{"formula": "ordered Ge0.75Si0.25", "sg": "P21/m", "xc": "PET-OMat-S+D3(BJ) (machine-learned potential)", "cell volume per atom [A^3/atom]": 22.2}
{"formula": "Lu4CS3", "sg": "Cmmm", "xc": "DFT-PBEsol", "cell volume per atom [A^3/atom]": 17.9}
{"formula": "Ca2SiS4", "sg": "Fddd", "xc": "r2SCAN+D3(BJ)-ATM", "cell volume per atom [A^3/atom]": 23.8}
{"formula": "RbEuSe2", "sg": "R-3m", "xc": "PET-OMat-S (machine-learned potential)", "cell volume per atom [A^3/atom]": 33.4}